Computed values

(0001)-oriented α-quartz (SiO2) with 9.7 × 10¹⁴ geminal surface hydroxyls per cm², etch step (*O)SiCl3 + HCl(g) + H2O(g) → *OH + H2O(g) + SiCl4(g) (HCl breaking the last Si-O back bond, with H2O as the proton's relay; once the site has reacted with 1 HCl), in-plane cell area of 1.44 nm²
functional: HSE06-D3(BJ)//r²SCAN+rVV10 with a ωB97M-V cluster correction
remark: not checked against measurements; a lower adsorbed state, with the proton already passed, may exist
co-adsorption energy of both molecules before reaction (negative if bound): -0.83 eV

Si(111) with one F bonded to every outermost Si atom, etch step (*Si)3SiF + H2O(g) + H2O(g) → (*Si)3Si(OH) + HF(g) + H2O(g) (H2O replacing F, with a second H2O as the proton's relay), cell area 1.15 nm²
functional: rev-vdW-DF2//r²SCAN+rVV10
remark: not checked against measurements
co-adsorption energy of both molecules before reaction (negative if bound): -0.74 eV
reaction energy (from the separated reactants to the separated products): 0.25 eV
reaction energy (from the separated reactants to the adsorbed products, before desorption): -0.54 eV
desorption energy of both gaseous products: 0.80 eV